When Sr3BeN2O [P4/mmm, no. 123] is calculated with TPSS (remark: doubtful: it includes the strain energy of another functional's geometry), the E_f is -1.40 eV per atom.
When BaLaZn4 [P6/mmm, no. 191] is calculated with r2SCAN, the unit cell dimension a is 4.718 angstrom, the c lattice constant is 7.910 angstrom, the density ρ is 5.858 g/cm³ and the mean NN distance is 2.944 angstrom.